Simulation summary

At the PBE+D3 level, ordered ZnS<sub>0.875</sub>Se<sub>0.125</sub> (P3m1) (remark: doubtful: it includes the strain energy of another functional's geometry) shows a formation enthalpy of -0.84 eV atom⁻¹.